Calculated properties

- cubic NbMnFe4 (space group F-43m, no. 216): r2SCAN electrons per atom (filled shells, Nb 4d) 4.4, band centre from the Fermi level (filled shells, Nb 4d) -2.56 eV, electrons per atom (filled shells, Mn 3d) 5.6, band centre from the Fermi level (filled shells, Mn 3d) -2.42 eV, electrons per atom (filled shells, Fe 3d) 6.8, band centre from the Fermi level (filled shells, Fe 3d) -2.50 eV